| compound | space group | theory | density [g/cm³] | energy above competing phases [meV/atom] | states at Fermi level [per eV per atom] |
|---|---|---|---|---|---|
| TiNb2O4 | P-1 | r2SCAN+U | 5.80 | 76 | 0.16 |